Simulation summary

## In4Al2P3As3 (space group P3m1), Si substituting for Al (site 1 of 2), 1 in 8
DFT-HSE06 results
calculated electronic gap between occupied and empty levels: 0.000 eV

## Au1 Cu1 Pd4, film, in (110) orientation,, about 12 Å thick
AM05 results
remark: doubtful
electron work function: 5.13 eV

## Ga2 Rh2 Sr1 (space group P4/nmm)
optB88-vdW results
remark: doubtful: it includes the strain energy of another functional's geometry
formation energy: -0.64 eV/atom

## Cu2 Pd3 W1(110) surface (space group P4/mmm), 3.9 Å film
r2SCAN+SOC results
calculated Eg: 0.00 eV

## Ca1 Co1 H6 Na1(110) surface (space group F-43m), 4.9 Å film
DFT-PBEsol results
specific surface energy: 0.57 J m⁻²

## Ag4 Zr1(110) surface (space group I4/m), 13.9 Å film
DFT-r2SCAN results
calculated Eg: 0.00 eV

## ScBiS3 (space group P21/m)
OFR2 results
calculated largest Eg near the Fermi energy: 1.323 eV
calculated electronic gap between occupied and empty levels: 1.323 eV

## Ir1 Ni2 Sb6 (space group P-31m)
PBEsol+DMFT results
largest paramagnetic-state d-shell local moment at long times: 0.032 Bohr magnetons
largest unscreened (instantaneous) d-shell local moment: 0.970 Bohr magnetons

## β-MoGe2(100) surface (space group I4/mmm), 6.6 Å film
r2SCAN+SOC results
electronic density of states near the Fermi level (within about 0.2 eV): 0.747 states/eV per atom

## Al3 Ni1 Pt2 (space group P4/mmm)
DFT-r2SCAN results
elastic constant C33: 216.3 GPa
elastic constant C44: 101.8 GPa
VRH Poisson's ratio: 0.394

## Ga4 La2 Ni3 Pd1 (space group P-4m2), V(Ga)[0] defect (site 2 of 3), 30-atom cell
DFT-PBEsol results
electronic density of states near the Fermi level (within about 0.4 eV): 0.772 states/eV per atom

## Hf1 N8 Nb2 V2 Zr3 (space group P1)
DFT-r2SCAN results
V/N: 11.0 Å^3/atom